DFT results

We ran PBEsol on Pt4Ni4Ge3Si5 (Pm) (+3.6% uniaxial strain along [010]) and found that its atomic volume is 14.0 Å3/atom.

We ran TPSS on Al2GaYN4 (P-42m, tetragonal) and found that its calculated min. direct gap is 2.548 eV.